rocksalt-structured AlN with 8.33% of its cation sites taken by Li and 16.7% by Hf (stress-free, one quasi-random Al36Hf8Li4N48 cell) was studied in HSE06 on r²SCAN+rVV10 geometries (remark: this method missed its lab check), where its calculated band gap (counting any defect levels) equals 2.71 eV.
A Zn atom (bonded to 4 O; 3.07 Å from the defect) at an O vacancy holding one H (charge +1; as H on metal; the missing O was bonded to 4 Zn; nearest metals Zn at 1.7 Å, Zn at 2.0 Å, Zn at 2.2 Å, Zn at 2.7 Å and Zn at 3.2 Å) in amorphous gallium-zinc oxide (1:2 Ga:Zn) was studied in HSE06 on r²SCAN geometries (remark: such values missed their lab check; a learned potential made the glass), where its quadrupole coupling C_Q of ⁶⁷Zn equals 34.4 MHz.
Within transition-state theory with Eckart tunneling on PW6B95-D3(BJ)//ωB97X-D3(BJ), the gas-phase abstraction Ru(MeCp)2 + O → Ru(cyclo[C(CH2)CHCHCHCH])(MeCp) + OH (remark: not checked against measurements; a lower saddle may exist) is found to have a log10 of the rate constant in cm³ molecule⁻¹ s⁻¹ (100 °C, high-pressure limit) of -11.2, a log10 of the rate constant in cm³ molecule⁻¹ s⁻¹ (200 °C, high-pressure limit) of -11.3, a log10 of the rate constant in cm³ molecule⁻¹ s⁻¹ (300 °C, high-pressure limit) of -11.3 and a log10 of the rate constant in cm³ molecule⁻¹ s⁻¹ (400 °C, high-pressure limit) of -11.3.
the thermal ALD recipe for Ir on Ir(211) (Ir(acac)3 dose, purge, O₂ dose, purge) (doses: 10 Pa for 2 s then 100 Pa for 10 s, with 5 s purges, acac: acetylacetonate) was studied in a mean-field microkinetic model on rev-vdW-DF2 (worse than guessing on published processes) (remark: this model missed its lab check; every site acts as a step edge in the model; the model has no sink for the precursor's carbon, so any that stays limits growth; no sign that the precursor is stable; crowding rests on a rough rule; rests on which adsorbates are assumed to crowd each other; the precursor may go on decomposing, so the real window may end far lower; the film may be impure; near this end, the outcome rests on a by-product's vapour pressure, which is very unsure; near this end, etching may be this functional's error), where its highest temperature of the ALD window (scanned from 50 to 400 °C) equals 350 °C.